Simulation summary

Mo(110), with half a layer of O in threefold hollows (2×1), C atom (bonded to 3 H and C) of intact adsorbed EtI, coverage 0.89 per nm² by r²SCAN on r²SCAN+rVV10 geometries => Bader charge of C (ground state) 0.09 e, Bader charge of C (with the core hole, counting its charge) -1.12 e, adsorbate's gain of Bader electrons with the core hole (which overstates the charge transfer) 0.44
ordered In0.125Al0.875N [Cm, #8], Mg_Al, alloy with ordered site occupancy, 2a crystallographic site with 4 adjacent nitrogen atoms, 1.91 Å away on average, μ_i set to the energy per atom of each pure element by rev-vdW-DF2 with HSE06 band edges (remark: not checked against measurements) => formation energy with Fermi level in mid gap 1.85 eV, most stable charge with Fermi level in mid gap -1 e
amorphous SiO2 with 4.1 OH per nm², reaction C8H11O2Si* + H* → C6H6 + C2H6O2Si* at a full inhibitor layer of trimethoxy(phenyl)silane (bound by SiPh(OMe)3 + H* → SiC8H11O2* + CH4O; 2.1 per nm²), 1.45 nm² cell by transition-state theory on optB88-vdW//r²SCAN+rVV10 (remark: r2SCAN+rVV10 missed its lab check on layers' densities and losses; one patch of a glass that a learned potential made; the slab has a lower form) => Arrhenius activation energy of the forward reaction (250 °C) 1.66 eV, log10 of the rate constant of the forward reaction in s⁻¹ (250 °C) -3.5, log10 of the reverse rate constant in s⁻¹ (250 °C) -12.9, Arrhenius activation energy of desorption of the gaseous product (250 °C) 0.50 eV, log10 of the rate constant of desorption of the gaseous product in s⁻¹ (250 °C) 10.1
non-crystalline In-Ga oxide of metal composition In:Ga = 3:1, Ga atom (bonded to 5 O; 3.88 Å from the defect) at an O vacancy holding two H (charge 0; as two H on metals; the missing O was bonded to 1 In and 2 Ga; nearest metals Ga at 1.9 Å, Ga at 2.0 Å, In at 2.3 Å, In at 3.2 Å and Ga at 3.2 Å) by r²SCAN (remark: not checked against measurements; a learned potential made the glass; with the core hole its sign may differ) => initial-state Ga 1s binding-energy shift (relative to its element's mean in the defect-free film) -0.21 eV, initial-state Ga 1s binding-energy shift (relative to the same atom without the defect) 0.00 eV
the gas-phase reaction RuCp(SiH3)(CO)2 → Ru(SiH3)(CO)2 + Cp by ωB97M(2)//PBE0-D3(BJ) (remark: not checked against measurements; far from the other functionals) => bond dissociation enthalpy at 298 K 507.7 kJ/mol
CH2CH(C)O(ads) → CHCH(C)O(ads) + H(ads) on the Rh(211) surface by r²SCAN+rVV10//rev-vdW-DF2 (remark: the same calculation in rev-vdW-DF2 missed its lab check; the slab's lower magnetic state isn't used) => activation barrier from the adsorbed reactant 0.96 eV
ZnEt2 adsorbed on Ge(100)-(2×1), with one Cl on each dimer atom, molecularly adsorbed at 0.78 per nm² by r²SCAN+rVV10 (remark: at best metastable, as a reacted form is lower in r2SCAN+rVV10) => shortest nonbonded distance from adsorbate Zn to surface Cl 3.15 Å
TaRh2 [Pnma, #62], r²SCAN meta-GGA geometry, axes labelled c, a, b from longest to shortest by r²SCAN + Boltzmann transport with a constant mean free path (remark: not checked against measurements) => transverse orbital magnetoresistance Δρ/ρ (averaged over three axes, with field times mean free path at 100 T nm) 2.7 %, transverse orbital magnetoresistance Δρ/ρ (averaged over three axes, with field times mean free path at 1000 T nm) 83 %, longitudinal orbital magnetoresistance Δρ/ρ (averaged over three axes, with field times mean free path at 100 T nm) 0.99 %, longitudinal orbital magnetoresistance Δρ/ρ (averaged over three axes, with field times mean free path at 1000 T nm) 19 %
slab model of the orthorhombic Pca21 ZrO2 (110) surface (free-standing, 6 cation layers), uncapped clean surfaces, c-axis polar by one-shot HSE06 on r²SCAN+rVV10 orbitals and geometries (remark: not checked against measurements) => surface energy (mean of both faces) 1.52 J/m2, energy relative to the bulk monoclinic (P21/c) phase 648.5 meV per cation, energy of the crystal that it was cut from relative to the bulk monoclinic (P21/c) phase 62.4 meV per cation
isolated neutral Ne–I atom pair, lowest-energy electronic solution found, vs. two non-interacting atoms by scalar-relativistic Hartree-Fock (remark: not checked against measurements) => interaction energy (0.2 Å apart) 9521.4 eV, interaction energy (0.25 Å apart) 5869.9 eV, interaction energy (0.3 Å apart) 3894.5 eV, interaction energy (0.35 Å apart) 2722.4 eV, interaction energy (0.4 Å apart) 1943.9 eV, interaction energy (0.45 Å apart) 1405.5 eV
bare amorphous InGaZnO4 substrate, C atom (bonded to 3 H and Al, and to In of the surface) of intact adsorbed AlMe3, areal coverage of 0.86 per square nanometer by HSE06 ΔSCF on r²SCAN+rVV10 geometries (remark: not checked against measurements; one small patch, and a learned potential made the glass; at best metastable, as a reacted form is lower) => core-level C 1s binding-energy shift (relative to C bonded to 3 H and Al in gaseous AlMe3) 0.15 eV
nitrogen incorporated in place of oxygen in an amorphous Ga-Zn-O network (Ga-to-Zn ratio of 1 to 2), O site, original bond lengths 1.82 Å (Ga), 1.92 Å (Zn), 1.99 Å (Zn) by DD-PBE0 (remark: a learned potential made the glass; not checked against measurements, and a related check on crystals missed; a single hole may be bound too weakly; one site in one model) => effective correlation energy U 1.15 eV